Simulation summary

compound  symmetry  system  functional  remark  result
NaDyTi2O6  R3, rhombohedral  -  hybrid DFT (HSE06)  4f levels left out  theoretical E_g^dir 4.65 eV
Cd7In2Te10  C2, monoclinic  -  r2SCAN+rVV10  -  volume 35.0 Å3/atom
NaH3F4  R32  -  DFT (r2SCAN)  -  volume 11.0 Å3/atom
YbGa  Pm-3m, cubic  -  DFT (PBE)  -  net magnetic moment μ 0.00 μB/atom
Y2SiCl2  R-3m, rhombohedral  temperature: 600, bands: hse06  Boltzmann transport at a constant relaxation time (r2SCAN's bands fitted to HSE06's, with spin-orbit coupling)  -  S (undoped, T = 600 K) -222 μV/K
LuCuHgSe3  R3m, rhombohedral  -  DFT (PBE)  -  volume 25.3 Å3/atom
AlAsO4  Cmmm, orthorhombic  -  r2SCAN, averaged at 300 K  -  avg. m_h* 1.36 m0
LiPd2H  I4/mmm, tetragonal  -  DFT (PBEsol)  -  volume 10.7 Å3/atom
RbBrF6  R-3, rhombohedral  -  hybrid DFT (HSE06)  -  theoretical energy band gap 5.22 eV
Cs2CaHfO4  I-4  -  DFT (r2SCAN)  -  volume 22.5 Å3/atom
wurtz-stannite Li2CdSiS4  -  -  r2SCAN+rVV10  -  net magnetic moment μ 0.00 μB/atom
Ba5O4S  C2/m, monoclinic  -  rev-vdW-DF2  -  formation energy -2.57 eV/atom
CsGeBr3  Amm2, orthorhombic  -  r2SCAN+rVV10  -  formation energy -1.24 eV/atom
AlSbI5  C2, monoclinic  -  r2SCAN+D4  -  volume 45.1 Å3/atom
Sn3BrF5  P21/c, monoclinic  -  DFT (r2SCAN)  -  net magnetic moment μ 0.00 μB/atom
GaAl  Cmc21, orthorhombic  -  DFT (r2SCAN)  -  300 K resistivity of 8-nm-wide square nanowires calculated with the r²SCAN functional 21.7 μΩ·cm
Bi4MgNb2O12  I4/mmm  -  DFT (r2SCAN)  -  formation energy -1.99 eV/atom
Rb2ScGaF6  Fm-3m, cubic  -  hybrid DFT (HSE06)  -  theoretical energy band gap 5.39 eV
NaTlO  P21/m, monoclinic  -  r2SCAN+rVV10  -  formation energy -1.10 eV/atom
Ta3GaB4  P-6m2, hexagonal  -  DFT (r2SCAN)  -  formation energy -0.67 eV/atom
CdSb2S3Br2  C2/m, monoclinic  -  r2SCAN+D4, averaged at 300 K  -  avg. m_h* 2.34 m0
LaPdCd2  Cmcm, orthorhombic  -  DFT (r2SCAN)  -  density 8.40 g/cm3; decomposition energy ΔE_d (compound minus competing phases) -56 meV/atom; crystal binding energy relative to isolated atoms 3.18 eV/atom; DOS at the Fermi level 0.41 per eV per atom
Y3MgN  Pm-3m, cubic  -  DFT (PBE)  -  volume 23.2 Å3/atom
Na3Dy2(BO3)3  C2, monoclinic  -  r2SCAN, of the electrons alone, at long wavelengths  -  optical index n 1.725; birefringence 0.031